MnK₃O₃ [P2₁/c] | HSE | theoretical smallest direct band-gap energy E_g,dir: 3.18 eV